Calculated properties

formula & symmetry & method & result \\
\hline
cubic Cs2BaCdI6 & Fm-3m & r2SCAN+rVV10 shifted to the HSE06 gap & refractive index at long wavelengths 1.89; electronic permittivity 3.58; refractive index at 589 nm 1.96; Abbe number 19; onset of direct absorption at 1 per μm 3.81 eV; computed onset above band gap 0.38 eV \\
GeSCl & Cm & r2SCAN+rVV10 shifted to the HSE06 gap & refractive index at long wavelengths 2.18; electronic permittivity 4.75; refractive index at 589 nm 2.30; birefringence at long wavelengths 0.173; birefringence at 589 nm 0.222; onset of direct absorption at 1 per μm 2.68 eV \\
orthorhombic ZrVIr & Amm2 & r2SCAN & interband ε2 (3 eV) 21; interband ε2 (5 eV) 11 \\
monoclinic La6GeSb2Se3 & C2/m & r2SCAN+rVV10 & permittivity at 633 nm (ε1) 7.3; permittivity at 633 nm (ε2) 6.0 \\
WCr2Ga & P4/mmm & r2SCAN & field gradient Vzz (W) 17.2 ×10²¹ V/m²; field gradient's asymmetry (W) 0.00; field gradient Vzz (Cr) -3.23 ×10²¹ V/m²; field gradient's asymmetry (Cr) 0.00; quadrupole coupling size (Cr) 11.7 MHz; highest NQR line (Cr) 5.86 MHz \\
cubic Co2PtS4 & Fd-3m & r2SCAN & field gradient Vzz (Co) -2.14 ×10²¹ V/m²; field gradient's asymmetry (Co) 0.00; quadrupole coupling size (Co) 21.7 MHz; highest NQR line (Co) 4.65 MHz; field gradient Vzz (Pt) 0.00 ×10²¹ V/m²; field gradient Vzz (S) 5.04 ×10²¹ V/m² \\
orthorhombic AgPtSbS3 & P212121 & r2SCAN & electrons per atom (filled shells, Ag 4d) 9.8; band centre from the valence band top (filled shells, Ag 4d) -3.52 eV; electrons per atom (filled shells, Pt 5d) 8.7; band centre from the valence band top (filled shells, Pt 5d) -3.00 eV; electrons per atom (filled shells, Sb 5s) 1.8; band centre from the valence band top (filled shells, Sb 5s) -8.68 eV \\
tetragonal La2RuPt3As4 & P-4m2 & r2SCAN & states at the Fermi level per eV per atom of its element (La 5d) 0.24; states at the Fermi level per eV per atom of its element (La 4f) 0.045; states at the Fermi level per eV per atom of its element (Ru 4d) 0.70; states at the Fermi level per eV per atom of its element (Pt 5d) 0.17; states at the Fermi level per eV per atom of its element (As 4s) 0.024; states at the Fermi level per eV per atom of its element (As 4p) 0.15 \\
RbKMg2Bi2 & P4mm & r2SCAN+rVV10 & distance to the next valence band 0.00 eV \\
monoclinic C7H5KOS & C2/c & r2SCAN+rVV10 & quadrupole coupling size (O) 9.23 MHz; highest NQR line (O) 2.74 MHz; field gradient Vzz (S) 17.4 ×10²¹ V/m²; field gradient's asymmetry (S) 0.78; quadrupole coupling size (S) 29.3 MHz; highest NQR line (S) 16.0 MHz \\
cubic MgNiRuSi & F-43m & r2SCAN & interband ε2 (0.5 eV) 46; interband ε2 (0.75 eV) 34; interband ε2 (1 eV) 27; interband ε2 (1.25 eV) 24; interband ε2 (1.5 eV) 21; interband ε2 (2 eV) 15 \\
YCoSn2 & Immm & r2SCAN & reflectance (450 nm) 46 %; reflectance (550 nm) 47 %; reflectance (633 nm) 47 %; reflectance (650 nm) 47 % \\